Simulation summary

With r2SCAN, we obtain for K3LiPu2O6 (C2/m, #12) a sizes of spin moments (with spin-orbit coupling, Pu) of 3.39 μB.